a-Al2O3-coated a-SiO2, O atom (bonded to 3 Al at 1.78 to 1.89 Å; 5.5 Å into the amorphous Al2O3 from the interface) in a stack | HSE06 ΔSCF (remark: atoms' shifts narrowly missed their lab check; one small model of the interface) | O 1s binding energy shift relative to the average inside the amorphous Al2O3 0.50 eV